First-principles data

According to PBE0-D3(BJ)/SMD//B3LYP-D4, Si–N bond cleavage in the silicon oxynitride cluster model Si(OSiH3)3-NHSiH3 by H3PO4 in aqueous solution (3 extra explicit H2O, [etchant] = 1 M, associative pathway) (remark: this method missed its lab check; the change with temperature is unreliable; ωB97M-V's Si-N barriers are far below those from measured etch rates) has a log₁₀(k_TST/s⁻¹) per bond (80 °C, [etchant] = 1 M) of 2.6 and a log₁₀(k_TST/s⁻¹) per bond (160 °C, [etchant] = 1 M) of 2.4. At the HSE06 level, interstitial O in a non-crystalline In-Ga-Zn mixed oxide (In:Ga:Zn = 3:2:1 by moles of metal) (site relaxing to a peroxide at q = 0, d(O–In) = 2.12, 2.18 Å on the first O and 2.19, 2.25 Å on the second, EF = E_CBM, μ_O = ½E(O2)) (remark: a learned potential made the glass; not checked against measurements, and a related check on crystals missed; one site in one model) shows a formation energy of the defect in the 0 charge state of 0.64 eV and a formation energy of the defect in the -2 charge state of -0.55 eV.